Calculated properties

[PBEsol ΔSCF on r2SCAN+rVV10 geometries] clean NiSi(010) surface (indexed in Pnma with b as the shortest axis), surface Si atom (bonded to 4 Ni and Si, and to O of the adsorbate; 0.1 Å above the adsorbate-free surface's top heavy atom; one of 2 alike) beside intact adsorbed Mo(CO)6, adsorbed at an areal density of 0.89/nm² (remark: its lab check passed, but had no case like this; the thin slab distorts; the surface is metastable, as it has a lower form; at best metastable, as a reacted form is lower; a bond of the surface opens): core-level Si 2p3/2 binding energy (from the Fermi level, calibrated to one measured line) = 99.98 eV, core-level Si 2p3/2 binding-energy shift (relative to the substrate's own line) = 0.21 eV
[PBE0-D3(BJ)] gas-phase reaction Ru2Cl4(CO)6 → 2 RuCl2(CO)3 (remark: not checked against measurements): dissociation enthalpy at 298 K = 196.2 kJ/mol, reaction entropy at 298 K and 1 bar = 216 J/(mol K)
[r2SCAN meta-GGA] amorphous In-Ga-Zn oxide (In:Ga:Zn = 4:2:3), O atom (bonded to 1 In and 3 Zn; 3.36 Å from the defect) at interstitial H (charge +1; as a hydroxyl; nearest metals Zn at 2.3 Å, Zn at 2.4 Å, Zn at 2.8 Å, In at 2.9 Å and Zn at 2.9 Å) (remark: not checked against measurements; a learned potential made the glass; without the cell's charged background, about 0.2 eV higher per unit of positive charge; with the core hole its sign may differ): initial-state O 1s binding-energy shift (relative to its element's mean in the defect-free film) = 0.17 eV, initial-state O 1s binding-energy shift (relative to the same atom without the defect) = 0.01 eV
[r2SCAN+rVV10] organosilicate glass (SiCOH) with two methyl groups to three Si (modelled as Si27C18O45H54), reaction Si-CH3 + CH3OH → Si-OCH3 + CH4 of one molecule with one Si-CH3 bond, at one 1.84 Å bond picked for a low transition state and for a low product, with the attacked Si bonded to 3 O and 1 C, and the leaving C to 3 H and 1 Si at angles of 109°, 112° and 112° to the bond, with the molecule beside it, before it reacts (remark: the glass is a bond-switching model): distance from the attacked Si to the leaving C = 1.84 Å, distance from the attacked Si to the molecule's O = 4.47 Å, distance from the molecule's O to the transferred H = 0.97 Å, distance from the leaving C to the transferred H = 3.90 Å
[PBEsol on HSE06 geometries] Ga1 In1 O4 Zn1 (P2/m, monoclinic), defect pair of interstitial O and substitutional Al on the Ga site, Ga and Zn ordered in rows, charge +1, spin 1/2, about Cs symmetry, nucleus: In with 6 O at 2.09 to 2.27 Å, 3.01 Å from the atom with the most spin, mean of 2 alike: quadrupole coupling eQVzz/h of ¹¹⁵In = 176 MHz, net spin on the atom (in its Voronoi cell) = 0.006 electrons
[ωB97M-V//ωB97X-D3(BJ)] gas-phase dissociation GeH3(SiMe3)⁺ → GeH2(SiMe3) + H⁺ (remark: not checked against measurements): dissociation energy at 0 K = 8.41 eV
[optB88-vdW//rev-vdW-DF2] Si-terminated TiSi(210) slab with SiBr3Cl adsorbed (bulk axes b < c < a) (remark: the same calculation in rev-vdW-DF2 missed its lab check): adsorption energy (negative if bound) = -0.86 eV, formation energy (against HCl(g), SiH4(g), HBr(g) and H2(g)) = -3.98 eV
[r2SCAN + dilute-defect thermodynamics] Rh1 Si1 (P213, cubic), Si-on-Rh antisite (remark: not checked against measurements): effective (Arrhenius) formation energy at 300 °C (stoichiometric crystal) = 3.78 eV, effective (Arrhenius) formation energy at 300 °C (0.2 at.% excess Rh) = 5.94 eV, effective (Arrhenius) formation energy at 300 °C (0.2 at.% excess Si) = 1.51 eV